Simulation summary

LiCdPSe4 (space group I-4); rVV10 (remark: doubtful: it includes the strain energy of another functional's geometry); formation energy per atom -0.43 eV per atom